DFT results

ordered Si2.5Ge0.5N4 (Cc, No. 9) ([100] axis strained uniaxially by -0.8%) was studied in PBEsol, where its V/N equals 10.8 Å3/atom.